Computed values

the gas-phase reaction Si(NCO)4 → Si(NCO)3 + NCO was studied in a collision-limit estimate on ωB97M-V//PBE0-D3(BJ) (remark: not checked against measurements), where its upper limit of log10 k∞ (k∞ in s⁻¹) at 200 °C equals -38.4, its upper limit of log10 k∞ (k∞ in s⁻¹) at 300 °C equals -28.3 and its upper limit of log10 k∞ (k∞ in s⁻¹) at 400 °C equals -21.2.
the gas-phase reaction IrCp(CO)(N2) → IrCp(N2) + CO was studied in a collision-limit estimate on CCSD(T)//PBE0-D3(BJ) (remark: not checked against measurements), where its upper limit of log10 k∞ (k∞ in s⁻¹) at 200 °C equals -11.2, its upper limit of log10 k∞ (k∞ in s⁻¹) at 300 °C equals -6.0 and its upper limit of log10 k∞ (k∞ in s⁻¹) at 400 °C equals -2.4.
Within a collision-limit estimate on CCSD(T)//PBE0-D3(BJ), the gas-phase reaction SiH3Cl → SiH2Cl + H (remark: not checked against measurements) is found to have an upper limit of log10 k∞ (k∞ in s⁻¹) at 200 °C of -25.2, an upper limit of log10 k∞ (k∞ in s⁻¹) at 300 °C of -17.8 and an upper limit of log10 k∞ (k∞ in s⁻¹) at 400 °C of -12.6.
the gas-phase reaction WCl5(PH3) → WCl5 + PH3 was studied in a collision-limit estimate on r2SCAN-D4//PBE0-D3(BJ) (remark: not checked against measurements; spin-orbit coupling is treated only roughly), where its upper limit of log10 k∞ (k∞ in s⁻¹) at 200 °C equals 9.8, its upper limit of log10 k∞ (k∞ in s⁻¹) at 300 °C equals 11.0 and its upper limit of log10 k∞ (k∞ in s⁻¹) at 400 °C equals 11.9.
Within a collision-limit estimate on PBE0-D3(BJ), the gas-phase reaction ZrMe4 → ZrMe3 + Me (remark: not checked against measurements) is found to have an upper limit of log10 k∞ (k∞ in s⁻¹) at 200 °C of -15.2, an upper limit of log10 k∞ (k∞ in s⁻¹) at 300 °C of -9.3 and an upper limit of log10 k∞ (k∞ in s⁻¹) at 400 °C of -5.2.
Within a collision-limit estimate on PBE0-D3(BJ), the gas-phase reaction Zn(dmap)2 → Zn(dmap) + dmap (dmap: 1-dimethylamino-2-propoxo) (remark: not checked against measurements) is found to have an upper limit of log10 k∞ (k∞ in s⁻¹) at 200 °C of -21.1, an upper limit of log10 k∞ (k∞ in s⁻¹) at 300 °C of -13.7 and an upper limit of log10 k∞ (k∞ in s⁻¹) at 400 °C of -8.4.
the gas-phase reaction Pt(PF3)4 → Pt(PF3)3 + PF3 was studied in a collision-limit estimate on PBE0-D3(BJ) (remark: not checked against measurements), where its upper limit of log10 k∞ (k∞ in s⁻¹) at 200 °C equals 7.6, its upper limit of log10 k∞ (k∞ in s⁻¹) at 300 °C equals 10.0 and its upper limit of log10 k∞ (k∞ in s⁻¹) at 400 °C equals 11.6.
Within a collision-limit estimate on r2SCAN-D4//PBE0-D3(BJ), the gas-phase reaction GaMe2(CF3) → GaMe2 + CF3 (remark: not checked against measurements) is found to have an upper limit of log10 k∞ (k∞ in s⁻¹) at 200 °C of -14.7, an upper limit of log10 k∞ (k∞ in s⁻¹) at 300 °C of -9.0 and an upper limit of log10 k∞ (k∞ in s⁻¹) at 400 °C of -5.0.
Within a collision-limit estimate on ωB97M(2)//PBE0-D3(BJ), the gas-phase reaction LiBr → Li + Br (remark: not checked against measurements) is found to have an upper limit of log10 k∞ (k∞ in s⁻¹) at 200 °C of -29.9, an upper limit of log10 k∞ (k∞ in s⁻¹) at 300 °C of -22.1 and an upper limit of log10 k∞ (k∞ in s⁻¹) at 400 °C of -16.6.
Within a collision-limit estimate on ωB97M(2)//PBE0-D3(BJ), the gas-phase reaction In(iPrCp) → In + iPrCp (remark: not checked against measurements; spin-orbit coupling is treated only roughly) is found to have an upper limit of log10 k∞ (k∞ in s⁻¹) at 200 °C of -17.7, an upper limit of log10 k∞ (k∞ in s⁻¹) at 300 °C of -11.6 and an upper limit of log10 k∞ (k∞ in s⁻¹) at 400 °C of -7.4.
Within a collision-limit estimate on ωB97M-V//PBE0-D3(BJ), the gas-phase reaction Mn(MeCp)2 → Mn(MeCp) + MeCp (remark: not checked against measurements; a ground state's spin is unsure) is found to have an upper limit of log10 k∞ (k∞ in s⁻¹) at 200 °C of -11.1, an upper limit of log10 k∞ (k∞ in s⁻¹) at 300 °C of -5.3 and an upper limit of log10 k∞ (k∞ in s⁻¹) at 400 °C of -1.3.
the gas-phase reaction W(CO)5(NCMe) → W(CO)5 + MeCN (NCMe: acetonitrile) was studied in a collision-limit estimate on PBE0-D3(BJ) (remark: not checked against measurements), where its upper limit of log10 k∞ (k∞ in s⁻¹) at 200 °C equals 1.7, its upper limit of log10 k∞ (k∞ in s⁻¹) at 300 °C equals 4.6 and its upper limit of log10 k∞ (k∞ in s⁻¹) at 400 °C equals 6.7.
Within a collision-limit estimate on ωB97M(2)//PBE0-D3(BJ), the gas-phase reaction [Mo(OEt)4]2 → 2 Mo(OEt)4 (remark: not checked against measurements; a ground state's spin is unsure) is found to have an upper limit of log10 k∞ (k∞ in s⁻¹) at 200 °C of -1.2, an upper limit of log10 k∞ (k∞ in s⁻¹) at 300 °C of 2.8 and an upper limit of log10 k∞ (k∞ in s⁻¹) at 400 °C of 5.6.
the gas-phase reaction ZnH(nPr) → ZnH + nPr was studied in a collision-limit estimate on r2SCAN-D4//PBE0-D3(BJ) (remark: not checked against measurements), where its upper limit of log10 k∞ (k∞ in s⁻¹) at 200 °C equals -10.8, its upper limit of log10 k∞ (k∞ in s⁻¹) at 300 °C equals -5.7 and its upper limit of log10 k∞ (k∞ in s⁻¹) at 400 °C equals -2.2.
the gas-phase reaction GeCl3(OPh) → GeCl3 + OPh was studied in a collision-limit estimate on ωB97M(2)//PBE0-D3(BJ) (remark: not checked against measurements), where its upper limit of log10 k∞ (k∞ in s⁻¹) at 200 °C equals -12.7, its upper limit of log10 k∞ (k∞ in s⁻¹) at 300 °C equals -7.0 and its upper limit of log10 k∞ (k∞ in s⁻¹) at 400 °C equals -3.0.
the gas-phase reaction Lu(OEt)3 → Lu(OEt)2 + OEt was studied in a collision-limit estimate on ωB97M-V//PBE0-D3(BJ) (remark: not checked against measurements), where its upper limit of log10 k∞ (k∞ in s⁻¹) at 200 °C equals -30.9, its upper limit of log10 k∞ (k∞ in s⁻¹) at 300 °C equals -22.3 and its upper limit of log10 k∞ (k∞ in s⁻¹) at 400 °C equals -16.2.
Within a collision-limit estimate on ωB97M(2)//PBE0-D3(BJ), the gas-phase reaction InCl2(NEtMe) → InCl(NEtMe) + Cl (remark: not checked against measurements) is found to have an upper limit of log10 k∞ (k∞ in s⁻¹) at 200 °C of -23.1, an upper limit of log10 k∞ (k∞ in s⁻¹) at 300 °C of -15.9 and an upper limit of log10 k∞ (k∞ in s⁻¹) at 400 °C of -10.9.
Within a collision-limit estimate on ωB97M(2)//PBE0-D3(BJ), the gas-phase reaction [InH2(NMe2)]2 → 2 InH2(NMe2) (remark: not checked against measurements) is found to have an upper limit of log10 k∞ (k∞ in s⁻¹) at 200 °C of -3.0, an upper limit of log10 k∞ (k∞ in s⁻¹) at 300 °C of 0.9 and an upper limit of log10 k∞ (k∞ in s⁻¹) at 400 °C of 3.6.
the gas-phase reaction [AlH2Cl]2 → 2 AlH2Cl was studied in a collision-limit estimate on PBE0-D3(BJ) (remark: not checked against measurements), where its upper limit of log10 k∞ (k∞ in s⁻¹) at 200 °C equals 2.7, its upper limit of log10 k∞ (k∞ in s⁻¹) at 300 °C equals 5.2 and its upper limit of log10 k∞ (k∞ in s⁻¹) at 400 °C equals 7.0.
the gas-phase reaction Ga(thd)3 → Ga(thd)2 + thd (thd: 2,2,6,6-tetramethyl-3,5-heptanedionato) was studied in a collision-limit estimate on r2SCAN-D4//PBE0-D3(BJ) (remark: not checked against measurements), where its upper limit of log10 k∞ (k∞ in s⁻¹) at 200 °C equals -22.6, its upper limit of log10 k∞ (k∞ in s⁻¹) at 300 °C equals -14.7 and its upper limit of log10 k∞ (k∞ in s⁻¹) at 400 °C equals -9.1.
Within a collision-limit estimate on PBE0-D3(BJ), the gas-phase reaction Si(NMe2)3(NEt2) → Si(NMe2)2(NEt2) + NMe2 (remark: not checked against measurements) is found to have an upper limit of log10 k∞ (k∞ in s⁻¹) at 200 °C of -21.8, an upper limit of log10 k∞ (k∞ in s⁻¹) at 300 °C of -14.4 and an upper limit of log10 k∞ (k∞ in s⁻¹) at 400 °C of -9.2.
the gas-phase reaction Ga(hmds)3 → Ga(hmds)2 + hmds (hmds: bis(trimethylsilyl)amido) was studied in a collision-limit estimate on ωB97M-V//PBE0-D3(BJ) (remark: not checked against measurements), where its upper limit of log10 k∞ (k∞ in s⁻¹) at 200 °C equals -20.0, its upper limit of log10 k∞ (k∞ in s⁻¹) at 300 °C equals -12.3 and its upper limit of log10 k∞ (k∞ in s⁻¹) at 400 °C equals -6.9.
Within a collision-limit estimate on CCSD(T)//PBE0-D3(BJ), the gas-phase reaction GeF3(OH) → GeF2(OH) + F (remark: not checked against measurements) is found to have an upper limit of log10 k∞ (k∞ in s⁻¹) at 200 °C of -41.0, an upper limit of log10 k∞ (k∞ in s⁻¹) at 300 °C of -30.7 and an upper limit of log10 k∞ (k∞ in s⁻¹) at 400 °C of -23.5.
Within a collision-limit estimate on r2SCAN-D4//PBE0-D3(BJ), the gas-phase reaction Sn(NMe2)2 → Sn(NMe2) + NMe2 (remark: not checked against measurements) is found to have an upper limit of log10 k∞ (k∞ in s⁻¹) at 200 °C of -5.9, an upper limit of log10 k∞ (k∞ in s⁻¹) at 300 °C of -1.5 and an upper limit of log10 k∞ (k∞ in s⁻¹) at 400 °C of 1.6.
the gas-phase reaction HfF(OMe)3 → HfF(OMe)2 + OMe was studied in a collision-limit estimate on ωB97M(2)//PBE0-D3(BJ) (remark: not checked against measurements), where its upper limit of log10 k∞ (k∞ in s⁻¹) at 200 °C equals -34.2, its upper limit of log10 k∞ (k∞ in s⁻¹) at 300 °C equals -24.6 and its upper limit of log10 k∞ (k∞ in s⁻¹) at 400 °C equals -17.9.
Within a collision-limit estimate on PBE0-D3(BJ), the gas-phase reaction W(CO)5(CNMe) → W(CO)4(CNMe) + CO (CNMe: methyl isocyanide) (remark: not checked against measurements) is found to have an upper limit of log10 k∞ (k∞ in s⁻¹) at 200 °C of -2.4, an upper limit of log10 k∞ (k∞ in s⁻¹) at 300 °C of 1.4 and an upper limit of log10 k∞ (k∞ in s⁻¹) at 400 °C of 4.1.
Within a collision-limit estimate on CCSD(T)//PBE0-D3(BJ), the gas-phase reaction AlBr2 → AlBr + Br (remark: not checked against measurements) is found to have an upper limit of log10 k∞ (k∞ in s⁻¹) at 200 °C of -9.6, an upper limit of log10 k∞ (k∞ in s⁻¹) at 300 °C of -5.3 and an upper limit of log10 k∞ (k∞ in s⁻¹) at 400 °C of -2.3.
Within a collision-limit estimate on r2SCAN-D4//PBE0-D3(BJ), the gas-phase reaction Cu(hfac)2(thf) → Cu(hfac)2 + THF (hfac: hexafluoroacetylacetonato, thf: tetrahydrofuran) (remark: not checked against measurements; at the collision or kT/h limit) is found to have an upper limit of log10 k∞ (k∞ in s⁻¹) at 300 °C of 13.1.
the gas-phase reaction GaHMe2 → GaHMe + Me was studied in a collision-limit estimate on r2SCAN-D4//PBE0-D3(BJ) (remark: not checked against measurements), where its upper limit of log10 k∞ (k∞ in s⁻¹) at 200 °C equals -14.2, its upper limit of log10 k∞ (k∞ in s⁻¹) at 300 °C equals -8.5 and its upper limit of log10 k∞ (k∞ in s⁻¹) at 400 °C equals -4.5.
Within a collision-limit estimate on r2SCAN-D4//PBE0-D3(BJ), the gas-phase reaction NbCl4(NEt2) → NbCl4 + NEt2 (remark: not checked against measurements) is found to have an upper limit of log10 k∞ (k∞ in s⁻¹) at 200 °C of -6.4, an upper limit of log10 k∞ (k∞ in s⁻¹) at 300 °C of -1.8 and an upper limit of log10 k∞ (k∞ in s⁻¹) at 400 °C of 1.4.
the gas-phase reaction [Mg(tBu)2]2 → 2 Mg(tBu)2 was studied in a collision-limit estimate on ωB97M(2)//PBE0-D3(BJ) (remark: not checked against measurements), where its upper limit of log10 k∞ (k∞ in s⁻¹) at 200 °C equals 8.4, its upper limit of log10 k∞ (k∞ in s⁻¹) at 300 °C equals 10.4 and its upper limit of log10 k∞ (k∞ in s⁻¹) at 400 °C equals 11.8.
the gas-phase reaction Hf(GeH3)Cl3 → HfCl3 + GeH3 was studied in a collision-limit estimate on ωB97M(2)//PBE0-D3(BJ) (remark: not checked against measurements), where its upper limit of log10 k∞ (k∞ in s⁻¹) at 200 °C equals -10.2, its upper limit of log10 k∞ (k∞ in s⁻¹) at 300 °C equals -5.3 and its upper limit of log10 k∞ (k∞ in s⁻¹) at 400 °C equals -1.8.